Calculated properties

crystal	symmetry	case	theory	elastic shear modulus [GPa]	Young's modulus of elasticity [GPa]
orthorhombic CoMgGe2	No. 63	-	r²SCAN	61	153
double perovskite NbTmBa2O6	-	-	r2SCAN+rVV10	96	240
triclinic NbCaO4	No. 2	-	r²SCAN	39	102
trigonal Bi2Mg2Ca	No. 164	-	r2SCAN+rVV10	26.8	65.8
tetragonal Sr3P2	No. 122	-	r2SCAN+rVV10	24	60
cubic TaCa6O8	No. 225	-	r²SCAN	73	179
SmCuO2	R-3m	-	r²SCAN	31	87
hexagonal Zr2GeN	No. 194	-	r²SCAN	78	203
rhombohedral MgNa4F6	No. 167	-	r²SCAN	22	57
ScPt2In	Fm-3m	-	r²SCAN	29	83
HfPt3	Pmmn	-	r²SCAN	91	242
orthorhombic Pt6HfMg5	No. 65	-	r²SCAN	62	164
monoclinic LiPH2Se2	No. 12	-	r2SCAN+D4	7	18
hexagonal AlMn3Nb2	No. 194	no spin	r²SCAN	89.7	237
orthorhombic WTi	No. 65	-	r²SCAN	55	151
orthorhombic Sn2Pd3P	No. 36	-	r²SCAN	41	111